Computed values

Ta6VFe in I4/mmm, No. 139 | PET-OMat-S (machine-learned potential) | E_form -0.03 eV per atom
AgCd2AlO4 in I-42m, (100) surface, 5.1 Å film | r²SCAN | electron affinity χ 5.21 eV
IrGaGe2(110) in Cmcm, No. 63, thickness t = 10.7 Å | vdW-DF3-opt2 | DOS near E_F (about ±0.2 eV) 0.314 states/eV per atom
Ba4SbBiO in I4mm, No. 107 | HSE | computed largest energy gap near the Fermi level 1.198 eV | computed energy gap between occupied and unoccupied states 1.198 eV
Ru2Co11NiZn2 in I4/mmm, No. 139 | r²SCAN (remark: doubtful: it includes the strain energy of another functional's geometry) | ΔE_mix vs. P4/mmm RuNi6Zn and P4/mmm RuCo6Zn 2.283 meV per atom
NiIn3 in P42/mnm | r²SCAN | cell volume per atom 21.1 A^3/atom
IrCu(100) in C2/m, No. 12, thickness t = 4.3 Å | r²SCAN | DOS near E_F (about ±0.2 eV) 1.502 states/eV per atom
Sc2Ni3Si in P63/mmc, (10-10) surface, 12.8 Å film | HSE | E_vac − E_F 3.60 eV
Al8N4P2SbAs in Pm, No. 6 | MACE-MPA-0 (machine-learned potential) | Hill-averaged shear modulus G_H 38.83 GPa | VRH-averaged elastic modulus E 103.1 GPa | maximum zone-centre phonon frequency ω_max of the modelled cell 626.0 cm^-1 | ν_VRH 0.328 | polycrystalline longitudinal sound velocity 6.639 km s⁻¹ | transverse wave speed c_T in a polycrystalline solid 3.361 km s⁻¹
rutile SnO2 in P42/mnm, No. 136, substitutional Au impurity at the Sn site, 12.5% Au-doped | r2SCAN+rVV10 (remark: doubtful) | net spin magnetization integrated over the cell 0.500 Bohr magnetons | maximum local spin moment 0.210 Bohr magnetons
SrLaSi3 in Cmcm, No. 63 | PET-MAD-S 1.6 (machine-learned potential) | Hill-averaged shear modulus G_H 34.75 GPa | VRH-averaged elastic modulus E 86.56 GPa | ν_VRH 0.246 | polycrystalline longitudinal sound velocity 4.867 km s⁻¹ | transverse wave speed c_T in a polycrystalline solid 2.826 km s⁻¹ | θ_D from elastic constants 324.9 K
CaIr2Sn2(110) in P4/nmm, No. 129, thickness t = 8.7 Å | GGA-PBEsol | E_vac − E_F 4.23 eV
La2OS2 in Cmc21 | HSE | cell volume per atom 23.0 A^3/atom
BaSi2-type SrGe2, neutral missing Ge atom (site 1 of 3), 24-atom host supercell, Ge-rich regime | r2SCAN+D3(BJ)-ATM (remark: doubtful: the cells may be in different spin or electronic states, so their differences needn't come from the stated change) | formation energy E_f 1.48 eV
Ti6VCrMn8 in I4/mmm, No. 139 | GGA-PBEsol | cell volume per atom 12.3 A^3/atom
MgAl2O4 spinel in Fd-3m, No. 227, substitutional Cu impurity at the Mg site, 25% Cu-doped | HSE | net spin magnetization integrated over the cell 1 Bohr magnetons | maximum local spin moment 0.808 Bohr magnetons
ZrCu2Si2(100) in I4/mmm, No. 139, thickness t = 9.3 Å | GGA-PBEsol | E_vac − E_F 4.72 eV
Ti4Fe5Al(110) in P4/mmm, No. 123, thickness t = 8.2 Å | GGA-PBEsol | net magnetic moment μ 0.26 μB/atom
Co4InSe8 in F-43m, No. 216, substitutional Sn impurity at the In site, site fraction 1/4 | GGA-PBEsol | substitution energy 0.18 eV
cubic CdO2 in Pa-3, neutral Cd vacancy, 24-atom cell, Cd-rich | AM05 (remark: doubtful: it includes the strain energy of another functional's geometry) | formation energy E_f 2.82 eV
Fe2Pd9Bi in P4/mmm, No. 123, substitutional Co impurity at the Pd site (site 4 of 4), site fraction 1/18 | GGA-PBEsol | DOS near E_F (about ±0.4 eV) 0.844 states/eV per atom | spin polarisation of the electronic states near the Fermi level -40.79 % | net spin magnetization integrated over the cell 19.21 Bohr magnetons | maximum local spin moment 3.375 Bohr magnetons
MgNi2As(010) in Cmcm, No. 63, thickness t = 9.6 Å | r²SCAN | surface energy σ 1.21 J/m^2
InGaB2N4 in I-42m, neutral Ga-on-B antisite, 72-atom cell, from the pure elements | HSE | formation energy E_f -0.38 eV
CaMg5La2(100) in I4/mmm, No. 139, thickness t = 12.4 Å | HSE | E_vac − E_F 3.07 eV